First-principles data

DFT-PBEsol predicts that the band of the N-H stretch of weakly hydrogen-bonded NH bonded to two Si (9 modes per cell) on β-Si3N4(0001) with 6.0 NH2/nm² and 6.0 NH/nm² (lateral cell size 1.5 nm²) (remark: not checked against measurements) has an infrared intensity (per cell, field normal to the surface) of 170 km/mol.

rev-vdW-DF2 predicts that the band of the Mo-Cl stretch of Cl bonded to Mo (one mode per cell) at the reacting site after the step O-MoCl4* + H2O + H2O → O-MoCl3(OH)* + HCl + H2O (earlier: MoCl5 binds at O-H and loses Cl as HCl) on α-cristobalite SiO2(101) with 4.9 single silanols per nm² (1.6 nm² cell) (remark: not checked against measurements; the product may have lower forms; less sure, as it couples to atoms that were held) has an infrared intensity (per cell, field normal to the surface) of 15 km/mol.

rev-vdW-DF2 gives the band of the symmetric C-H stretch of CH3 bonded to Si (3 modes per cell) at the reacting site after the step Si-H* + SiMe3(NMe2) → Si-SiMe3* + HNMe2 on (0001) face of 4H-SiC with each surface silicon capped by a single hydrogen atom (lateral cell size 1.0 nm²) (remark: not checked against measurements; the product may have lower forms) an infrared intensity (per cell, field normal to the surface) of 15 km/mol.

DFT-PBEsol predicts that the band of the N-H stretch of hydrogen-bonded NH bonded to two Si (the lower in wavenumber of 2 such; one mode per cell) on a-Si2N2O surface model with a mixed termination of NH2 at 1.7/nm², OH at 3.4/nm² and NH at 3.4/nm² (lateral cell size 1.2 nm²) (remark: not checked against measurements; one small patch, and a learned potential made the glass) has an infrared intensity (per cell, field normal to the surface) of 11 km/mol.